First-principles data

r²SCAN gives Hg$_{2}$Zn$_{7}$S$_{3}$Te$_{6}$ in Cm an average volume per atom of 26.8 Å³/atom.
In experiments on In2O3 (Ia-3), the ionisation energy is 8.15 eV. HSE06@PBE gives the (0001) corundum-type indium sesquioxide surface (t$_{film}$ = 4.9 Å) an ionization potential of 6.80 eV.
PBE predicts that VLiCs$_{2}$O$_{4}$ in Cmc2$_{1}$ (remark: doubtful: it includes the strain energy of another functional's geometry) has a formation energy per atom of -2.25 eV per atom.
LDA (VWN) predicts that TiAl2GaO6 in R3 has a magnetization M of 0.10 μB per atom.